Calculated properties

| crystal | symmetry | method | result |
|---|---|---|---|
| In$_{4}$Ni | #229 | DFT (r2SCAN) | unscreened plasma energy of free electrons 7.63 eV; lowest plasmon 11.84 eV; plasmonic quality −ε1/ε2 at 633 nm 0.96; sunlight absorbed by an opaque piece 24 %; daylight through a 10 nm film 24 %; mean interband ε2 from 800 to 2500 nm 28 |
| Zn$_{2}$MgSr | #194 | DFT (r2SCAN) | unscreened plasma energy of free electrons 4.89 eV; least unscreened plasma energy over polarisations 3.89 eV; lowest plasmon 9.82 eV; plasmonic quality −ε1/ε2 at 633 nm 0.94; sunlight absorbed by an opaque piece 34 %; daylight through a 10 nm film 43 % |
| Ga$_{2}$AuSc$_{2}$ | #127 | DFT (r2SCAN) | unscreened plasma energy of free electrons 3.25 eV; least unscreened plasma energy over polarisations 2.94 eV; lowest plasmon 13.84 eV; sunlight absorbed by an opaque piece 46 %; daylight through a 10 nm film 24 %; width of hyperbolic range 0.00 eV |
| Zn$_{4}$Rh | #87 | DFT (r2SCAN) | unscreened plasma energy of free electrons 5.97 eV; least unscreened plasma energy over polarisations 5.91 eV; lowest plasmon 14.36 eV; plasmonic quality −ε1/ε2 at 633 nm 0.16; sunlight absorbed by an opaque piece 39 %; daylight through a 10 nm film 23 % |
| Hf$_{2}$CS MAX phase | - | DFT (r2SCAN) | unscreened plasma energy of free electrons 3.43 eV; least unscreened plasma energy over polarisations 2.62 eV; lowest plasmon 21.56 eV; plasmonic quality −ε1/ε2 at 633 nm 0.32; sunlight absorbed by an opaque piece 46 %; daylight through a 10 nm film 40 % |
| Au$_{2}$CuSr | #166 | DFT (r2SCAN) | unscreened plasma energy of free electrons 4.90 eV; least unscreened plasma energy over polarisations 2.79 eV; lowest plasmon 7.29 eV; plasmonic quality −ε1/ε2 at 633 nm 1.0; sunlight absorbed by an opaque piece 38 %; daylight through a 10 nm film 44 % |
| Ir$_{2}$NbHfCa | #119 | DFT (r2SCAN) | unscreened plasma energy of free electrons 3.38 eV; least unscreened plasma energy over polarisations 3.30 eV; lowest plasmon 13.08 eV; sunlight absorbed by an opaque piece 51 %; daylight through a 10 nm film 36 %; width of hyperbolic range 0.00 eV |
| Heusler GaNbCo$_{2}$ | - | DFT (r2SCAN) | unscreened plasma energy of free electrons 3.10 eV; lowest plasmon 17.21 eV; sunlight absorbed by an opaque piece 49 %; daylight through a 10 nm film 11 %; mean interband ε2 from 800 to 2500 nm 12 |
| half-Heusler MnCoTe | - | DFT (r2SCAN) | unscreened plasma energy of free electrons 3.87 eV; lowest plasmon 19.34 eV; sunlight absorbed by an opaque piece 56 %; daylight through a 10 nm film 27 %; mean interband ε2 from 800 to 2500 nm 5.6 |
| Ta$_{2}$HfSi$_{2}$ | #127 | DFT (r2SCAN) | unscreened plasma energy of free electrons 2.93 eV; least unscreened plasma energy over polarisations 2.71 eV; lowest plasmon 20.42 eV; sunlight absorbed by an opaque piece 44 %; daylight through a 10 nm film 20 %; width of hyperbolic range 0.00 eV |
| Pd$_{12}$Mg$_{3}$Sc | #123 | DFT (r2SCAN) | unscreened plasma energy of free electrons 4.72 eV; least unscreened plasma energy over polarisations 4.33 eV; sunlight absorbed by an opaque piece 36 %; daylight through a 10 nm film 21 %; width of hyperbolic range 0.00 eV; mean interband ε2 from 800 to 2500 nm 29 |
| BaPdAuGa2 | P4/nmm | DFT (r2SCAN) | unscreened plasma energy of free electrons 4.37 eV; least unscreened plasma energy over polarisations 3.35 eV; lowest plasmon 10.78 eV; plasmonic quality −ε1/ε2 at 633 nm 0.98; sunlight absorbed by an opaque piece 31 %; daylight through a 10 nm film 32 % |
| Hf2MnB2 | P4/mbm | DFT (r2SCAN) | unscreened plasma energy of free electrons 3.32 eV; least unscreened plasma energy over polarisations 2.44 eV; lowest plasmon 20.57 eV; sunlight absorbed by an opaque piece 48 %; daylight through a 10 nm film 19 %; width of hyperbolic range 0.00 eV |
| AuScY | #62 | DFT (r2SCAN) | unscreened plasma energy of free electrons 2.13 eV; least unscreened plasma energy over polarisations 1.76 eV; lowest plasmon 12.35 eV; plasmonic quality −ε1/ε2 at 633 nm 0.11; sunlight absorbed by an opaque piece 49 %; daylight through a 10 nm film 34 % |
| AlAu$_{4}$Y$_{5}$ | #123 | DFT (r2SCAN) | unscreened plasma energy of free electrons 4.22 eV; least unscreened plasma energy over polarisations 3.34 eV; lowest plasmon 12.22 eV; plasmonic quality −ε1/ε2 at 633 nm 0.31; sunlight absorbed by an opaque piece 41 %; daylight through a 10 nm film 38 % |
| Ga$_{2}$MnBaGe | #123 | DFT (r2SCAN) | unscreened plasma energy of free electrons 2.84 eV; least unscreened plasma energy over polarisations 2.59 eV; lowest plasmon 12.59 eV; sunlight absorbed by an opaque piece 49 %; daylight through a 10 nm film 23 %; width of hyperbolic range 0.00 eV |